| Formula | Space group | Case | Method | Lattice thermal conductivity (a) [W/(m K)] | Lattice thermal conductivity (b) [W/(m K)] | Lattice thermal conductivity (c) [W/(m K)] |
|---|---|---|---|---|---|---|
| tetragonal LaOF | P4/nmm | at 300 K | r²SCAN | 8.4 | 8.4 | 4.8 |